GFN1-xTB (tight binding) predicts that Si3N4 (trisilicon tetranitride) (P6_3/m, #176) (at a pressure of 20 GPa, P63 starting geometry) has a relative enthalpy ΔH vs. the I-43d polymorph of -2.22 meV/atom.